Calculated properties

a Ga vacancy near the interface of SiO2 on the polar faces of Al0.25Ga0.75N, 0.8 Å into the Al0.25Ga0.75N from interface 1, the metal face, (0001), of Al0.25Ga0.75N against SiO2, at a site bonded to 3 N + 1 O / HSE06 (remark: one site in one model; one charge is only metastable; the defect moves or rebonds away from this site; includes a wider rearrangement of the stack; not converged with the cell's size; this method missed its lab check) / vertical level above valence band of Al0.25Ga0.75N (charge +4 to +3) 0.58 eV / relaxation energy after the vertical transition (charge +4 to +3) 0.86 eV / mass-weighted displacement ΔQ between the charge states (+4/+3) 2.7 amu^½ Å